Simulation summary

ωB97M-V//r2SCAN+rVV10 gives the reaction La* + 3 Cl* + 3 Hacnac(g) → La vacancy + La(acnac)3(g) + 3 HCl(g) (acnac = 4-iminopent-2-en-2-olate) at a top La atom (originally bonded to 8 Cl) on LaCl3(10-10) (1.96 nm² cell) (remark: r2SCAN+rVV10 missed its lab check on which materials etch) an overall reaction energy per atom removed of 5.53 eV.

DFT-r2SCAN gives a Zn atom (bonded to 5 O; 2.48 Å from the defect) at two interstitial H from a split H2 (charge 0; as one H on metal and a hydroxyl; the metals nearest to either H are Zn at 1.6 Å, Zn at 2.4 Å, Zn at 2.4 Å, Zn at 2.5 Å and In at 2.6 Å) in amorphous indium-zinc oxide (1:2 In:Zn) (remark: such values missed their lab check; a learned potential made the glass) a quadrupole coupling C_Q of ⁶⁷Zn of 22.0 MHz and a field-gradient asymmetry η of 0.60.